## amorphous Ga-Zn mixed oxide with a molar Ga-to-Zn ratio of 5:1, Ga atom (bonded to 5 O; 3.48 Å from the defect) at an O vacancy (charge +2; the missing O was bonded to 2 Ga and 1 Zn; nearest metals Ga at 2.0 Å, Zn at 2.4 Å, Ga at 2.9 Å, Ga at 3.0 Å and Ga at 3.1 Å)
r²SCAN results
remark: such values missed their lab check; a learned potential made the glass; includes a lasting rearrangement of the glass
quadrupole coupling C_Q of ⁷¹Ga: -8.5 MHz
field-gradient asymmetry η: 0.65

## amorphous In-Ga-Zn-O (In:Ga:Zn = 2:3:1), Ga atom (bonded to 5 O; 2.46 Å from the defect) at interstitial H (charge -1; as a hydroxyl; nearest metals Ga at 2.3 Å, Ga at 2.4 Å, Ga at 2.5 Å, In at 2.5 Å and In at 2.8 Å)
LAK on r2SCAN geometries results
remark: such values missed their lab check; a learned potential made the glass; it may ionize in a larger cell; metals trap two of the electrons, and in HSE06 such forms are almost never as stable as charge +1
quadrupole coupling C_Q of ⁷¹Ga: 17.7 MHz

## a-InGaZnO4 obtained at a quenching rate of 270 K ps⁻¹, Ga atom (bonded to 4 O; 3.25 Å from the defect) at an O vacancy holding two H (charge 0; as two H on metals; the missing O was bonded to 1 In, 1 Ga and 2 Zn; nearest metals Ga at 1.8 Å, Zn at 2.0 Å, In at 2.2 Å, Zn at 2.3 Å and In at 3.6 Å)
LAK on r2SCAN geometries results
remark: such values missed their lab check; a learned potential made the glass
quadrupole coupling C_Q of ⁷¹Ga: 21.7 MHz

## amorphous In-Ga-Zn-O (In:Ga:Zn = 1:2:1), Ga atom (bonded to 5 O; 2.56 Å from the defect) at interstitial H (charge -1; as a hydroxyl; nearest metals Ga at 2.5 Å, Ga at 2.6 Å, Ga at 2.9 Å, Ga at 3.0 Å and Zn at 3.2 Å)
r²SCAN results
remark: such values missed their lab check; a learned potential made the glass; metals trap two of the electrons, and in HSE06 such forms are almost never as stable as charge +1
quadrupole coupling C_Q of ⁷¹Ga: -12.6 MHz
field-gradient asymmetry η: 0.79

## amorphous In-Ga mixed oxide with a molar In-to-Ga ratio of 1:1, Ga atom (bonded to 4 O; 3.56 Å from the defect) at interstitial H (charge +1; as a hydroxyl; nearest metals In at 2.7 Å, In at 2.7 Å, In at 2.7 Å, Ga at 3.0 Å and In at 3.3 Å)
LAK on r2SCAN geometries results
remark: such values missed their lab check; a learned potential made the glass; the sign means little, as η is near 1
quadrupole coupling C_Q of ⁷¹Ga: -22.4 MHz

## amorphous In-Ga-Zn oxide (In:Ga:Zn = 3:1:2), Ga atom (bonded to 4 O at 1.84 to 1.88 Å) (the lower in coupling of 2 such), defect-free, quenched sample 4
r²SCAN results
remark: such values missed their lab check; a learned potential made the glass
quadrupole coupling C_Q of ⁷¹Ga: -14.2 MHz
field-gradient asymmetry η: 0.57

## amorphous In-Ga-Zn-O (In:Ga:Zn = 1:1:2), Ga atom (neighbours O at 1.85, 1.86, 1.87 and 1.90 Å; nearest metal Zn at 2.85 Å; 2.44 Å from the defect) at interstitial H (charge +1; as a hydroxyl; nearest metals Ga at 2.4 Å, Zn at 2.6 Å, Zn at 2.8 Å, Ga at 2.8 Å and In at 3.0 Å)
r²SCAN results
remark: such values missed their lab check; a learned potential made the glass
quadrupole coupling C_Q of ⁷¹Ga: -18.3 MHz
field-gradient asymmetry η: 0.66

## amorphous Ga-Zn mixed oxide with a molar Ga-to-Zn ratio of 1:1, Ga atom (bonded to 4 O at 1.83 to 1.92 Å) (the lower in coupling of 2 such), defect-free, quenched sample 2
r²SCAN results
remark: such values missed their lab check; a learned potential made the glass
quadrupole coupling C_Q of ⁷¹Ga: -7.3 MHz
field-gradient asymmetry η: 0.68

## amorphous Ga-Zn mixed oxide with a molar Ga-to-Zn ratio of 2:1, Ga atom (bonded to 5 O; 3.87 Å from the defect) at an O vacancy holding one H (charge -1; as H on metal; the missing O was bonded to 2 Ga and 2 Zn; nearest metals Ga at 1.1 Å, Ga at 1.7 Å, Zn at 2.5 Å, Ga at 3.2 Å and Zn at 3.4 Å)
r²SCAN results
remark: such values missed their lab check; a learned potential made the glass; metals trap two of the electrons, and in HSE06 such forms are almost never as stable as charge +1; includes a lasting rearrangement of the glass; the sign means little, as η is near 1
quadrupole coupling C_Q of ⁷¹Ga: 4.7 MHz
field-gradient asymmetry η: 0.98

## amorphous-phase Ga2O3, Ga atom (bonded to 5 O; to 4 O without the defect; 3.34 Å from the defect) at an O vacancy holding one H (charge -1; as H on metal; the missing O was bonded to 3 Ga; nearest metals Ga at 1.6 Å, Ga at 1.6 Å, Ga at 2.1 Å, Ga at 3.3 Å and Ga at 3.4 Å)
HSE06 on r2SCAN geometries results
remark: such values missed their lab check; a learned potential made the glass; metals trap two of the electrons, and in HSE06 such forms are almost never as stable as charge +1
quadrupole coupling C_Q of ⁷¹Ga: 11.4 MHz

## amorphous In-Ga-Zn oxide (In:Ga:Zn = 2:1:3), Ga atom (bonded to 4 O; 3.63 Å from the defect) at interstitial H (charge -1; as H on metal; nearest metals Zn at 1.6 Å, Zn at 1.9 Å, Zn at 2.8 Å, Zn at 3.0 Å and In at 3.1 Å)
HSE06 on r2SCAN geometries results
remark: such values missed their lab check; a learned potential made the glass; the structure isn't a minimum in HSE06; usually not the lowest form at this charge
quadrupole coupling C_Q of ⁷¹Ga: 16.7 MHz

## amorphous In-Ga-Zn-O (In:Ga:Zn = 2:1:1), Ga atom (bonded to 4 O; 2.91 Å from the defect) at interstitial H (charge +1; as a hydroxyl; nearest metals Ga at 2.4 Å, In at 2.7 Å, In at 2.8 Å, Ga at 2.9 Å and Zn at 3.0 Å)
HSE06 on r2SCAN geometries results
remark: such values missed their lab check; a learned potential made the glass
quadrupole coupling C_Q of ⁷¹Ga: 14.6 MHz

## amorphous In-Ga-Zn oxide (In:Ga:Zn = 4:1:1), Ga atom (with a share of the trapped electrons; neighbours O at 1.86, 1.86 and 1.92 Å; nearest metal In at 2.61 Å; 2.62 Å from the defect) at an O vacancy holding one H (charge -1; as H on metal; the missing O was bonded to 3 In and 1 Ga; nearest metals In at 2.2 Å, In at 2.2 Å, Ga at 2.6 Å, In at 2.9 Å and In at 3.0 Å)
LAK on r2SCAN geometries results
remark: such values missed their lab check; a learned potential made the glass; metals trap two of the electrons, and in HSE06 such forms are almost never as stable as charge +1; includes a lasting rearrangement of the glass
quadrupole coupling C_Q of ⁷¹Ga: -21.4 MHz
field-gradient asymmetry η: 0.54

## amorphous In-Ga-Zn-O (In:Ga:Zn = 4:2:3), Ga atom (bonded to 4 O; 2.77 Å from the defect) at interstitial H (charge -1; as H on metal; nearest metals In at 1.8 Å, Zn at 1.8 Å, Ga at 2.8 Å, In at 2.9 Å and Zn at 3.0 Å)
LAK on r2SCAN geometries results
remark: such values missed their lab check; a learned potential made the glass; usually not the lowest form at this charge
quadrupole coupling C_Q of ⁷¹Ga: -23.3 MHz

## amorphous In-Ga mixed oxide with a molar In-to-Ga ratio of 2:1, Ga atom (bonded to 4 O at 1.83 to 1.88 Å), defect-free, quenched sample 1
r2SCAN with semicore states results
remark: such values missed their lab check; a learned potential made the glass; the sign means little, as η is near 1
quadrupole coupling C_Q of ⁷¹Ga: -10.2 MHz

## amorphous In-Ga mixed oxide with a molar In-to-Ga ratio of 1:5, Ga atom (bonded to 6 O; 3.71 Å from the defect) at an O vacancy (charge +2; the missing O was bonded to 2 In and 2 Ga; nearest metals Ga at 2.0 Å, In at 2.4 Å, In at 3.0 Å, Ga at 3.1 Å and In at 3.3 Å)
r²SCAN results
remark: such values missed their lab check; a learned potential made the glass; includes a lasting rearrangement of the glass
quadrupole coupling C_Q of ⁷¹Ga: -12.4 MHz
field-gradient asymmetry η: 0.47

## amorphous In-Ga mixed oxide with a molar In-to-Ga ratio of 1:2, Ga atom (bonded to 4 O; 3.76 Å from the defect) at an O vacancy (charge +2; the missing O was bonded to 1 In and 2 Ga; nearest metals In at 1.9 Å, Ga at 2.0 Å, Ga at 2.1 Å, In at 3.3 Å and In at 3.4 Å)
HSE06 on r2SCAN geometries results
remark: such values missed their lab check; a learned potential made the glass; includes a lasting rearrangement of the glass
quadrupole coupling C_Q of ⁷¹Ga: -20.8 MHz

## amorphous In-Ga-Zn-O (In:Ga:Zn = 1:4:1), Ga atom (bonded to 4 O; 3.93 Å from the defect) at an O vacancy (charge 0; the missing O was bonded to 3 Ga; nearest metals Ga at 1.4 Å, Ga at 1.6 Å, Ga at 2.1 Å, Ga at 2.8 Å and Ga at 3.4 Å)
r²SCAN results
remark: such values missed their lab check; a learned potential made the glass
quadrupole coupling C_Q of ⁷¹Ga: 16.9 MHz
field-gradient asymmetry η: 0.61

## amorphous In-Ga-Zn oxide (In:Ga:Zn = 2:2:1), Ga atom (bonded to 4 O; 2.99 Å from the defect) at interstitial H (charge -1; as a hydroxyl; nearest metals Zn at 2.5 Å, Ga at 2.5 Å, In at 2.7 Å, Ga at 2.8 Å and Ga at 2.8 Å)
HSE06 on r2SCAN geometries results
remark: such values missed their lab check; a learned potential made the glass; metals trap two of the electrons, and in HSE06 such forms are almost never as stable as charge +1
quadrupole coupling C_Q of ⁷¹Ga: -13.5 MHz

## amorphous In-Ga-Zn-O (In:Ga:Zn = 1:3:2), Ga atom (bonded to 4 O at 1.85 to 1.87 Å), defect-free, quenched sample 1
LAK on r2SCAN geometries results
remark: such values missed their lab check; a learned potential made the glass
quadrupole coupling C_Q of ⁷¹Ga: 22.1 MHz